AgV2S4 [C2/m] by r2SCAN meta-GGA => stiffness matrix element C11 80.8 GPa, stiffness matrix element C12 42.2 GPa, stiffness matrix element C13 44.8 GPa, stiffness matrix element C22 137 GPa, stiffness matrix element C23 49.2 GPa, stiffness matrix element C33 120 GPa